GdSeAt in Pmmn, No. 59 was studied in r2SCAN+rVV10 shifted to the HSE06 gap, where its refractive index at 589 nm (along a) equals 2.59, its refractive index at 589 nm (along b) equals 2.52 and its refractive index at 589 nm (along c) equals 2.44. Within r2SCAN shifted to the HSE06 gap, NaAgRuCl6 in P-31c, No. 163 is found to have a refractive index at 589 nm (across c) of 2.22 and a refractive index at 589 nm (along c) of 2.72. Within r2SCAN+U shifted to the HSE06 gap, CaLaMo2O6 in Pm, No. 6 is found to have a refractive index at 589 nm (at 42° from c) of 1.18, a refractive index at 589 nm (along b) of 2.33 and a refractive index at 589 nm (at 42° from a) of 2.52. Li2ScPuO6 in R3, No. 146 was studied in r2SCAN shifted to the HSE06 gap, where its refractive index at 589 nm (across c) equals 2.42 and its refractive index at 589 nm (along c) equals 2.45. C4H12N2O6V2 in P2_1/c, No. 14 was studied in r2SCAN+U+rVV10 shifted to the HSE06 gap, where its refractive index at 589 nm (at 5° from c) equals 1.78, its refractive index at 589 nm (along b) equals 1.83 and its refractive index at 589 nm (nearly perpendicular to the bc plane) equals 1.90. Hg(HF2)2 in Fddd, No. 70 was studied in r2SCAN shifted to the HSE06 gap, where its refractive index at 589 nm (along a) equals 1.59, its refractive index at 589 nm (along b) equals 1.58 and its refractive index at 589 nm (along c) equals 1.53. Within r2SCAN+U shifted to the HSE06 gap, Pb2MnUO6 in C2/m is found to have a refractive index at 589 nm (at 14° from c) of 2.45, a refractive index at 589 nm (along b) of 2.47 and a refractive index at 589 nm (at 50° from a) of 2.51. Within r2SCAN+rVV10 shifted to the HSE06 gap, C10H14MnN8O2 in P-1, No. 2 is found to have a refractive index at 589 nm (at 19° from c) of 1.56, a refractive index at 589 nm (at 41° from a) of 1.62 and a refractive index at 589 nm (at 13° from b) of 1.86. KBaLaBr6 in P-31c, No. 163 was studied in r2SCAN+rVV10 shifted to the HSE06 gap, where its refractive index at 589 nm (across c) equals 1.74 and its refractive index at 589 nm (along c) equals 1.72. Within r2SCAN+rVV10 shifted to the HSE06 gap, Rb2BaO2 in P2_1/c, No. 14 is found to have a refractive index at 589 nm (at 13° from c) of 1.84, a refractive index at 589 nm (along b) of 1.86 and a refractive index at 589 nm (at 16° from a) of 1.90. Within r2SCAN+U shifted to the HSE06 gap, Tl2Co(H2P2O7)2·2H2O in P-1, No. 2 is found to have a refractive index at 589 nm (at 38° from a) of 1.64, a refractive index at 589 nm (at 29° from b) of 1.64 and a refractive index at 589 nm (at 24° from c) of 1.68. Ruddlesden-Popper Ba4Zr3S10 in I4/mmm, No. 139 was studied in r2SCAN+rVV10 shifted to the HSE06 gap, where its refractive index at 589 nm (across c) equals 3.17 and its refractive index at 589 nm (along c) equals 3.23. Within r2SCAN shifted to the HSE06 gap, GaP2O6F in C2/c, No. 15 is found to have a refractive index at 589 nm (along c) of 1.54, a refractive index at 589 nm (along b) of 1.56 and a refractive index at 589 nm (perpendicular to the bc plane) of 1.58. Within r2SCAN+rVV10 shifted to the HSE06 gap, SiAsS in P-1, No. 2 is found to have a refractive index at 589 nm (nearly perpendicular to the ab plane) of 2.61, a refractive index at 589 nm (at 7° from b) of 2.91 and a refractive index at 589 nm (at 10° from a) of 3.07. Within r2SCAN shifted to the HSE06 gap, LiBi3O4Cl2 in Amm2 is found to have a refractive index at 589 nm (along a) of 2.28, a refractive index at 589 nm (along b) of 2.29 and a refractive index at 589 nm (along c) of 2.16. Bi(SeO3)Cl in Pnma, No. 62 was studied in r2SCAN shifted to the HSE06 gap, where its refractive index at 589 nm (along a) equals 2.06, its refractive index at 589 nm (along b) equals 2.17 and its refractive index at 589 nm (along c) equals 2.09.